Computed values

gas-phase insertion Si(CH3)3(N(CH3)2) + SiH2 → CH3N(CH3)Si(CH3)2SiH2CH3 | transition-state theory with Eckart tunneling on PBE0-D3(BJ)//ωB97X-D3(BJ) (remark: the same calculation in ωB97M-V missed its lab check on rates; may be far slower at low pressure) | log10 k<sub>HPL</sub> at 100 °C (k in cm³/molecule/s) -16.1 | log10 k<sub>HPL</sub> at 200 °C (k in cm³/molecule/s) -15.9 | log10 k<sub>HPL</sub> at 300 °C (k in cm³/molecule/s) -15.7 | log10 k<sub>HPL</sub> at 400 °C (k in cm³/molecule/s) -15.6
bimolecular gas-phase abstraction step H + ScBr<sub>3</sub> → ScBr<sub>2</sub> + HBr | transition-state theory with Eckart tunneling on r2SCAN-D4//ωB97X-D3(BJ) (remark: not checked against measurements; in ωB97M-V at 300 °C it's limited by the products' separation, so only an upper bound; overstated, as the saddle lies below the reactants) | log10 k<sub>HPL</sub> at 100 °C (k in cm³/molecule/s) -20.1 | log10 k<sub>HPL</sub> at 200 °C (k in cm³/molecule/s) -17.5 | log10 k<sub>HPL</sub> at 300 °C (k in cm³/molecule/s) -15.7 | log10 k<sub>HPL</sub> at 400 °C (k in cm³/molecule/s) -14.5
exchange reaction AlCl3(g) + SiH(CH3)3(g) → AlHCl2(g) + SiCl(CH3)3(g) | transition-state theory with Eckart tunneling on r2SCAN-D4//ωB97X-D3(BJ) (remark: not checked against measurements) | log10 k<sub>HPL</sub> at 100 °C (k in cm³/molecule/s) -19.4 | log10 k<sub>HPL</sub> at 200 °C (k in cm³/molecule/s) -18.3 | log10 k<sub>HPL</sub> at 300 °C (k in cm³/molecule/s) -17.6 | log10 k<sub>HPL</sub> at 400 °C (k in cm³/molecule/s) -17.1
protolytic elimination of HCl from WCl<sub>5</sub> + HI to form WCl<sub>4</sub>I in the gas phase | transition-state theory with Eckart tunneling on PW6B95-D3(BJ)//ωB97X-D3(BJ) (remark: the same calculation in ωB97M-V missed its lab check on rates; strong spin-orbit coupling is left out) | log10 k<sub>HPL</sub> at 100 °C (k in cm³/molecule/s) -15.2 | log10 k<sub>HPL</sub> at 200 °C (k in cm³/molecule/s) -14.7 | log10 k<sub>HPL</sub> at 300 °C (k in cm³/molecule/s) -14.4 | log10 k<sub>HPL</sub> at 400 °C (k in cm³/molecule/s) -14.1
the gas-phase addition MoOF4 + BCl3 → Mo(BCl2O)ClF4 | transition-state theory with Eckart tunneling on PW6B95-D3(BJ)//ωB97X-D3(BJ) (remark: not checked against measurements; may be far slower at low pressure) | log10 k<sub>HPL</sub> at 100 °C (k in cm³/molecule/s) -23.8 | log10 k<sub>HPL</sub> at 200 °C (k in cm³/molecule/s) -21.8 | log10 k<sub>HPL</sub> at 300 °C (k in cm³/molecule/s) -20.5 | log10 k<sub>HPL</sub> at 400 °C (k in cm³/molecule/s) -19.6
gas-phase reaction MoCl5 + Si(CH3)(OSiH3)3 → Mo(CH3)Cl4 + SiCl(OSiH3)3, second reactant: a molecular model of a methyl; surface modeled: a low-k organosilicate | transition-state theory with Eckart tunneling on PBE0-D3(BJ)//ωB97X-D3(BJ) (remark: not checked against measurements) | log10 k<sub>HPL</sub> at 100 °C (k in cm³/molecule/s) -37.0 | log10 k<sub>HPL</sub> at 200 °C (k in cm³/molecule/s) -32.8 | log10 k<sub>HPL</sub> at 300 °C (k in cm³/molecule/s) -30.0 | log10 k<sub>HPL</sub> at 400 °C (k in cm³/molecule/s) -28.0
homogeneous gas reaction in which SiH<sub>2</sub>I<sub>2</sub> and SiH<sub>3</sub>N(CH<sub>3</sub>)<sub>2</sub> swap ligands to yield SiHI<sub>2</sub>N(CH<sub>3</sub>)<sub>2</sub> and SiH<sub>4</sub> | transition-state theory with Eckart tunneling on r2SCAN-D4//ωB97X-D3(BJ) (remark: not checked against measurements; part of the path wasn't followed, so the barrier may be higher) | log10 k<sub>HPL</sub> at 100 °C (k in cm³/molecule/s) -26.0 | log10 k<sub>HPL</sub> at 200 °C (k in cm³/molecule/s) -23.9 | log10 k<sub>HPL</sub> at 300 °C (k in cm³/molecule/s) -22.5 | log10 k<sub>HPL</sub> at 400 °C (k in cm³/molecule/s) -21.5
bimolecular gas-phase abstraction step H + MoO<sub>2</sub>Br<sub>2</sub> → MoO<sub>2</sub>Br + HBr | transition-state theory with Eckart tunneling on r2SCAN-D4//ωB97X-D3(BJ) (remark: not checked against measurements; a far lower saddle may exist; another path may be far faster) | log10 k<sub>HPL</sub> at 100 °C (k in cm³/molecule/s) -12.5 | log10 k<sub>HPL</sub> at 200 °C (k in cm³/molecule/s) -12.1 | log10 k<sub>HPL</sub> at 300 °C (k in cm³/molecule/s) -11.8 | log10 k<sub>HPL</sub> at 400 °C (k in cm³/molecule/s) -11.6